Computed values

According to r2SCANh, ordered MgAs0.5P3.5 (No. 1) has an onset of the high-absorption region (α ≥ 10/μm) of 2.752 eV, a power reflection coefficient at 589 nm of 29.77 %, a refractive index at 589 nm of 3.396, an extinction coefficient κ (λ = 589 nm) of 0.127, a refractive index at 193 nm of 2.521 and an extinction coefficient κ (λ = 193 nm) of 2.584.
According to DFT (PBEsol), Cd4Si3GeP4As4 (No. 1) has a calculated band-gap energy of 0.9 eV.
At the hybrid DFT (HSE06) level, Pb5CdS6 (No. 12) shows a calculated lowest direct band-gap energy E_dir of 1.417 eV.
At the rev-vdW-DF2 level, Ga_{Al} (10-fold site) in ScV4Al8 (No. 139) (1 of 16 replaced) shows a mean density of states in a window of roughly ±0.4 eV centred on EF of 0.709 states/eV per atom.
At the DFT (r2SCAN) level, the (100) surface of Rb2AgVSe4 (Fddd) (7.4 Å film) shows a largest local magnetic moment (spin contribution) of 2.139 μ_B.
According to HISS, Rh_{V}⁰ in ZrVRh6 (No. 123) (32-atom supercell) has a mean density of states in a window of roughly ±0.4 eV centred on EF of 0.541 states/eV per atom.
At the hybrid DFT (HSE06) level, Cu_{Ni} in Fe3NiN (No. 221) (1 of 8 replaced) shows a cell spin magnetic moment of 73.05 μ_B and a largest local magnetic moment (spin contribution) of 2.982 μ_B.
At the DFT (r2SCAN) level, S_{As} (site 2 of 3) in Ga7P4As3 (No. 8) (1 of 9 replaced) (remark: doubtful) shows a ΔE_sub of 0.6 eV.